crystal; symmetry; case; theory; remark; result
AuAg (0 0 1); Pmma; 10.0 Å thick film; v2-sregTM; -; DOS within ~0.2 eV of E_F 0.281 states/eV per atom
Ti3V3C5N; P4/mmm; P at the C position (P_C) (site 3 of 3), site fraction 1/20; DFT-PBEsol; -; energy of substitution 1.87 eV
anatase TiO2; I4_1/amd; Lu at the Ti position (Lu_Ti), site fraction 1/10; DFT-PBEsol; -; "total spin magnetic moment of the cell 0.994 μ_B; largest local magnetic moment (spin contribution) 0.102 μ_B"
In3Ga3AlSb7; Cm; neutral H in an interstitial position (H_i), 42 atoms per supercell; HSEsol; doubtful; "total spin magnetic moment of the cell 0.500 μ_B; largest local magnetic moment (spin contribution) 0.034 μ_B"